Computed values

## zinc monoselenide (No. 216), fully relaxed (111)[11-2] shear deformation
r2SCAN results
separation of the zinc–selenium neighbours most extended by the load when sheared to 38.5% strain: 2.538 Å
separation of the zinc–selenium neighbours most extended by the load when sheared to 42% strain: 2.553 Å
separation of the zinc–selenium neighbours most extended by the load when sheared to 45.5% strain: 2.572 Å
separation of the zinc–selenium neighbours most extended by the load when sheared to 49% strain: 2.593 Å
separation of the zinc–selenium neighbours most extended by the load when sheared to 52.5% strain: 2.613 Å
separation of the zinc–selenium neighbours most extended by the load when sheared to 56% strain: 2.632 Å